Formula	Symmetry	Method	Result
LaRhGa6	P4/mmm, tetragonal	r2SCAN	ρλ along the worst axis 24.0 ×10⁻¹⁶ Ω m²
CaSb2O(PO4)2	Pnma	r2SCAN	energy above the convex hull 105 meV per atom; atomisation energy per atom 5.02 eV/atom; density 4.27 g cm⁻³; ΔEf with SOC -2.186 eV/atom
FeNi15Zn4	P4/mmm, tetragonal	r2SCAN	ħω_p 4.56 eV; root-mean-square Fermi velocity 3.73 ×10⁵ m/s; ρ0λ product 11.0 ×10⁻¹⁶ Ω m²; minimum plasma frequency 3.94 eV; max. plasma freq. 4.84 eV; product of resistivity and electron mean free path along the most favourable axis 9.60 ×10⁻¹⁶ Ω m²
GaHfMoO6	P42nm, tetragonal	r2SCAN+U	average QTAIM atomic volume of Ga 7.1 Å³; average QTAIM atomic volume of Hf 9.9 Å³; average QTAIM atomic volume of Mo 9.4 Å³; average QTAIM atomic volume of O 12.4 Å³
Ag3SeS	C2/m, monoclinic	r2SCAN	R at λ = 450 nm 23 %; R at λ = 550 nm 22 %; R at λ = 633 nm 31 %; R at λ = 650 nm 31 %
Sc2InAl5	Amm2, orthorhombic	r2SCAN	volume 18.1 Å3/atom
Sc3CrO6	R-3, rhombohedral	r2SCAN+U	∂Eg/∂p 4.3 meV/GPa; calculated ∂Eg/∂(ln V) -0.83 eV; calculated volume deformation potential of the minimum direct band gap -0.83 eV; log-log slope of magnetic moment versus volume 0.14; bulk modulus B 191 GPa
Ba2Cu3O6	Fmmm, orthorhombic	r2SCAN	mean Bader effective charge QB of Ba 1.62 e; mean Bader effective charge QB of Cu 1.11 e; mean Bader effective charge QB of O -1.09 e